DFT results

* interstitial H in amorphous InGaZnO4 of low density (5.53 g/cm³), 168-atom sample no. 3: DFT-HSE06 (remark: a learned potential made the glass; not checked against measurements; the RPA puts such levels lower in energy) charge transition level ε(+1/-1) below the CBM using the lowest-energy site of each charge state (-1 state restricted to the hydride) -0.80 eV, energy separation E_C − E_T for the +1/-1 transition between the lowest-energy sites of the two charge states -0.50 eV
* oxygen vacancy in amorphous indium–gallium oxide (In:Ga atomic ratio 2:1), independent structural model 7 with 180 atoms: HSE06 (relaxed in HSE06) (remark: a learned potential made the glass; not checked against measurements; the RPA puts such levels lower in energy) energy separation E_C − E_T for the +2/0 transition between the lowest-energy sites of the two charge states -0.51 eV
* interstitial oxygen in amorphous indium gallium zinc oxide (In:Ga:Zn = 2:3:1), site whose relaxed q = 0 state is a peroxy group, bonds in Å: first O to In 2.13 and 2.19, second O to Ga 2.00 and Zn 2.01: DFT-r2SCAN (remark: a learned potential made the glass; not checked against measurements, and a related check on crystals missed; a single hole may be bound too weakly; one site in one model) (0/−) thermodynamic transition level below the conduction band edge 0.24 eV, (−/2−) thermodynamic transition level below the conduction band edge 1.20 eV, (0/−) thermodynamic transition level above the valence band edge 1.32 eV, (−/2−) thermodynamic transition level above the valence band edge 0.36 eV
* interstitial hydrogen in amorphous indium gallium zinc oxide (In:Ga:Zn = 1:2:1), independent structural model 7 with 171 atoms: HISS (remark: a learned potential made the glass; not checked against measurements) charge transition level ε(+1/-1) below the CBM using the lowest-energy site of each charge state (-1 state restricted to the hydride) -0.15 eV, energy separation E_C − E_T for the +1/-1 transition between the lowest-energy sites of the two charge states -0.15 eV
* N_O in a-In2O3, site-averaged: HSE06 (relaxed in HSE06) (remark: a learned potential made the glass; not checked against measurements, and a related check on crystals missed; the RPA puts such levels lower in energy) (+/−) thermodynamic transition level below the conduction band edge 0.32 eV
* peroxide defect formed by hole self-trapping (charge state +2) in amorphous In-Ga-Zn-O (In:Ga:Zn = 3:1:1), within a few Å of a VBM O site, initial bond lengths: O–Zn 1.88 and 1.97 Å, O–In 2.09 Å: DFT-HSE06 (remark: a learned potential made the glass; not checked against measurements, and a related check on crystals missed; one site in one model) (2+/0) thermodynamic transition level below the conduction band edge 1.59 eV, (2+/0) thermodynamic transition level above the valence band edge 0.70 eV
* N on O's site in amorphous In-Zn oxide (In:Zn = 1:5), mean over sites: DD-PBE0 (remark: a learned potential made the glass; not checked against measurements, and a related check on crystals missed) (+/−) thermodynamic transition level below the conduction band edge 0.91 eV, (+/−) thermodynamic transition level above the valence band edge 1.86 eV